C6 Mo2 Ti3 W1 (space group C2/m), neutral C vacancy defect (next to 2 Mo, 3 Ti and 1 W), 36-atom supercell by PBEsol → density of states within about 0.4 eV of the Fermi level 0.358 states/eV per atom
Ag1 Ni2 Te3 (space group P-3m1), neutral Ni interstitial, pure-element reservoirs, 36-atom supercell by TM (remark: doubtful: it includes the strain energy of another functional's geometry) → formation energy -0.02 eV
As1 Au1 O4(100) (space group I-4), 6.0 Å thick by HSEsol+SOC (remark: doubtful: it includes the strain energy of another functional's geometry) → surface energy 0.46 J/m2
Cd2HgZnS4 (space group Pm), In substituting for Hg, 1 in 4 by r2SCAN → lattice constant a 6.721 Å, lattice constant b 4.074 Å, lattice constant c 7.074 Å, mean distance from the doped site to its 4 nearest neighbours 2.504 Å, change in volume per atom 1.076 %
Au2 Rh1 Y1(100) (space group I-4m2), 12.5 Å thick by r2SCAN → mean distance to the nearest neighbour 2.833 Å, distance between the film's outermost nuclei 10.69 Å, shortest distance between two atoms 2.747 Å
Cu1 Ge2 Pd1 Sr1(100) (space group I-4m2), 6.5 Å thick by HSE06 (remark: doubtful: it includes the strain energy of another functional's geometry) → surface energy 1.01 J/m2
Al1 As4 B1 Ga2 (space group Cm) by PBEsol → mean electron effective mass 0.31 m_e
Au3 Pd2 Sn2 (space group C2/m) by v2-sregTM → density of states within about 0.2 eV of the Fermi level 0.280 states/eV per atom
C4 Hf8 N1 (space group R-3m) by PBEsol → density of states within about 0.4 eV of the Fermi level 0.352 states/eV per atom
Ag2 La1 Pd4 (space group I4/mmm), substitutional Cu impurity at the Ag site, substituted fraction x = 1/8 by PBEsol → density of states within about 0.4 eV of the Fermi level 0.406 states/eV per atom
Co2 Si3 V1 (space group R3m), substitutional Mn impurity at the Co site (next to 5 Si and 3 V), substituted fraction x = 1/8 by HSE06 → density of states within about 0.4 eV of the Fermi level 0.363 states/eV per atom
Rb2SrCaAs2 (space group P-4m2), neutral Rb-on-Sr antisite, 24-atom cell by HSE06 → computed widest gap near the Fermi level 1.221 eV, computed gap between filled and empty levels 0.000 eV, net spin moment of the cell 1 μB, largest spin moment on one atom 0.106 μB